With optB88-vdW, we obtain for V<sub>4</sub>GaSiN<sub>2</sub> (P-6m2, #187) a D(E) averaged from about 0.4 eV below to about 0.4 eV above E<sub>F</sub> of 0.769 states/eV per atom.
Calculations on a neutral Sc-on-Pd antisite in ScTiPd2 (P4/mmm) (32-atom cell) with r2SCAN+rVV10+SOC yield a D(E) averaged from about 0.4 eV below to about 0.4 eV above E<sub>F</sub> of 1.084 states/eV per atom.
With r2SCAN-L, we obtain for a neutral Al vacancy (V<sub>Al</sub>) in Zr<sub>5</sub>AlSb<sub>3</sub> (P6<sub>3</sub>/mcm, #193) (supercell size: 36 atoms) a D(E) averaged from about 0.4 eV below to about 0.4 eV above E<sub>F</sub> of 0.554 states/eV per atom.
Calculations on As at the N position (As<sub>N</sub>) (next to 6 Ta) in ordered TaW<sub>0.5</sub>Mo<sub>0.5</sub>N<sub>2</sub> (P3m1, #156) (1 out of 16) with SOGGA yield a D(E) averaged from about 0.4 eV below to about 0.4 eV above E<sub>F</sub> of 0.311 states/eV per atom.
Calculations on Y at the Ti position (Y<sub>Ti</sub>) in TiAu<sub>2</sub> (I4/mmm, #139) (1 out of 9) with mBEEF yield a D(E) averaged from about 0.4 eV below to about 0.4 eV above E<sub>F</sub> of 0.504 states/eV per atom, a spin polarization P close to the Fermi level of 10.85 %, a net spin magnetization integrated over the cell of 2.115 Bohr magnetons and a highest spin moment of any atom of 0.813 Bohr magnetons.
Calculations on a neutral Ga vacancy (V<sub>Ga</sub>) in Ba<sub>4</sub>SrGaAl<sub>5</sub> (P-6m2, #187) (supercell size: 44 atoms) with HSE yield a D(E) averaged from about 0.4 eV below to about 0.4 eV above E<sub>F</sub> of 0.477 states/eV per atom.
With r²SCAN, we obtain for BaCa<sub>2</sub>LaCu (P4/mmm, #123) a D(E) averaged from about 0.4 eV below to about 0.4 eV above E<sub>F</sub> of 1.068 states/eV per atom.
Calculations on Au substituting for Ni in CaNi3Cu2 (P6/mmm) (1 in 18) with HSE yield a D(E) averaged from about 0.4 eV below to about 0.4 eV above E<sub>F</sub> of 0.408 states/eV per atom.
With GGA-PBEsol, we obtain for Lu2Cu2Co2As3P (C2) a D(E) averaged from about 0.4 eV below to about 0.4 eV above E<sub>F</sub> of 0.421 states/eV per atom.
Calculations on Hg at the Zn position (Hg<sub>Zn</sub>) in Ba<sub>3</sub>Sr<sub>3</sub>AgZn<sub>2</sub> (P31m, #157) (1 out of 6) with MS1 yield a D(E) averaged from about 0.4 eV below to about 0.4 eV above E<sub>F</sub> of 1.225 states/eV per atom.
Calculations on Si substituting for In (6-fold site) in CaMnIn4Se8 (R3m) (1 in 8) with r²SCAN yield a D(E) averaged from about 0.4 eV below to about 0.4 eV above E<sub>F</sub> of 0.104 states/eV per atom, a spin polarization P close to the Fermi level of 0.62 %, a net spin magnetization integrated over the cell of 9.905 Bohr magnetons and a highest spin moment of any atom of 4.509 Bohr magnetons.
With rVV10, we obtain for HfTaS2Se2 (P3m1) a D(E) averaged from about 0.4 eV below to about 0.4 eV above E<sub>F</sub> of 0.372 states/eV per atom.
With HSEsol, we obtain for Cu at the Ta position (Cu<sub>Ta</sub>) in Ta<sub>3</sub>Sn (Pm-3n, #223) (1 out of 24) a D(E) averaged from about 0.4 eV below to about 0.4 eV above E<sub>F</sub> of 0.618 states/eV per atom.
With r²SCAN, we obtain for a neutral C interstitial (C<sub>i</sub>) in Ti<sub>3</sub>W<sub>5</sub> (C2/m, #12) (supercell size: 24 atoms) a D(E) averaged from about 0.4 eV below to about 0.4 eV above E<sub>F</sub> of 0.790 states/eV per atom.
Calculations on Cu at the Zn position (Cu<sub>Zn</sub>) (site 1 of 3) in TiNi<sub>3</sub>Zn<sub>2</sub> (P-3m1, #164) (1 out of 12) with HSE yield a D(E) averaged from about 0.4 eV below to about 0.4 eV above E<sub>F</sub> of 0.507 states/eV per atom.
With mBEEF, we obtain for SrSi<sub>2</sub> (P-3m1, #164) a D(E) averaged from about 0.4 eV below to about 0.4 eV above E<sub>F</sub> of 0.148 states/eV per atom.
Calculations on Ta<sub>4</sub>NiP (P4/mcc, #124) with r²SCAN yield a D(E) averaged from about 0.4 eV below to about 0.4 eV above E<sub>F</sub> of 0.672 states/eV per atom.
Calculations on Cu at the Zn position (Cu<sub>Zn</sub>) in MoZn<sub>6</sub> (Fm-3m, #225) (1 out of 24) with GGA-PBEsol yield a D(E) averaged from about 0.4 eV below to about 0.4 eV above E<sub>F</sub> of 0.701 states/eV per atom.
With HSE, we obtain for NaLiPo2Se2S2 (F222) a D(E) averaged from about 0.4 eV below to about 0.4 eV above E<sub>F</sub> of 0.172 states/eV per atom.
With r2SCAN+SOC, we obtain for Al at the B position (Al<sub>B</sub>) in Sc<sub>2</sub>Rh<sub>5</sub>B<sub>2</sub>Si (P4/mbm, #127) (1 out of 8) a D(E) averaged from about 0.4 eV below to about 0.4 eV above E<sub>F</sub> of 0.264 states/eV per atom.
With MS0, we obtain for Pd<sub>2</sub>Au<sub>2</sub>AgCu<sub>2</sub> (C2/m, #12) a D(E) averaged from about 0.4 eV below to about 0.4 eV above E<sub>F</sub> of 0.335 states/eV per atom.
Calculations on MgSn<sub>4</sub>Se<sub>5</sub> (C2/m, #12) with GAM yield a D(E) averaged from about 0.4 eV below to about 0.4 eV above E<sub>F</sub> of 0.057 states/eV per atom.
Calculations on Rh<sub>4</sub>Ni (I4/mmm, #139) with r2SCAN-L yield a D(E) averaged from about 0.4 eV below to about 0.4 eV above E<sub>F</sub> of 1.537 states/eV per atom.
Calculations on Y<sub>4</sub>SnBi<sub>2</sub> (I-42d, #122) with AM05 yield a D(E) averaged from about 0.4 eV below to about 0.4 eV above E<sub>F</sub> of 0.875 states/eV per atom.
With HISS, we obtain for LiZr<sub>3</sub> (I4/mmm, #139) a D(E) averaged from about 0.4 eV below to about 0.4 eV above E<sub>F</sub> of 0.909 states/eV per atom.
Calculations on Bi at the As position (Bi<sub>As</sub>) (site 1 of 2) in MgHfAs<sub>2</sub> (R3m, #160) (1 out of 32) with r2SCAN+D3(BJ) yield a D(E) averaged from about 0.4 eV below to about 0.4 eV above E<sub>F</sub> of 0.208 states/eV per atom.
Calculations on Na substituting for Ca in CaNbO3 (R3c) (1 in 6) with HSE yield a D(E) averaged from about 0.4 eV below to about 0.4 eV above E<sub>F</sub> of 0.231 states/eV per atom.
With GGA-PBEsol, we obtain for a neutral Ba vacancy (V<sub>Ba</sub>) (next to 2 Au and 10 Zn) in Ba<sub>2</sub>AuZn<sub>3</sub> (Fmmm, #69) (supercell size: 36 atoms) a D(E) averaged from about 0.4 eV below to about 0.4 eV above E<sub>F</sub> of 0.654 states/eV per atom.
Calculations on Ti substituting for Zr in CaZrCu2 (P4/mmm) (1 in 8) with GGA-PBEsol yield a D(E) averaged from about 0.4 eV below to about 0.4 eV above E<sub>F</sub> of 0.803 states/eV per atom, a spin polarization P close to the Fermi level of 1.99 %, a net spin magnetization integrated over the cell of 1.645 Bohr magnetons and a highest spin moment of any atom of 0.246 Bohr magnetons.
Calculations on C at the N position (C<sub>N</sub>) (next to 4 Ga) in ordered Ga<sub>1.5</sub>Al<sub>0.5</sub>NP (R3m, #160) (25% C doping) with r2SCAN+SOC yield a D(E) averaged from about 0.4 eV below to about 0.4 eV above E<sub>F</sub> of 0.144 states/eV per atom.
With rev-vdW-DF2, we obtain for a neutral W-on-Mo antisite (site 1 of 2) in TaWMo2N4 (C2) (24-atom cell) a D(E) averaged from about 0.4 eV below to about 0.4 eV above E<sub>F</sub> of 0.512 states/eV per atom.
Calculations on LaY<sub>5</sub>P<sub>6</sub> (C2/m, #12) with HSE yield a D(E) averaged from about 0.4 eV below to about 0.4 eV above E<sub>F</sub> of 0.056 states/eV per atom.